Calculated properties

When Zr6B2S7 [P-31m] is calculated with DFT (PBE), the volume per atom is 22.1 Å3/atom.

We ran DFT (r2SCAN) on potassium zinc phosphide (K4ZnP2) [R-3m] and found that its net magnetic moment μ is 0.00 μB per atom.